Calculations on HfCl4 adsorbed on a full inhibitor layer of butylamine (bound by BuNH2 + OH* → C4H10N* + H2O; 4.2 per nm²) on amorphous HfO2 with 6.7 OH per nm² (1.19 nm² cell) with transition-state theory on HSE06-D3(BJ)//r2SCAN+rVV10 (remark: not checked against measurements; it binds more strongly between the inhibitors; one patch of a glass that a learned potential made; rates may be too high at low temperature; with estimated vibrations) yield an Arrhenius activation energy of molecular desorption at 250 °C of 0.91 eV, a base-10 logarithm of the rate constant for desorption of the intact molecule in s⁻¹ at 150 °C of 7.4, a base-10 logarithm of the rate constant for desorption of the intact molecule in s⁻¹ at 250 °C of 9.4 and a base-10 logarithm of the rate constant for desorption of the intact molecule in s⁻¹ at 350 °C of 10.8.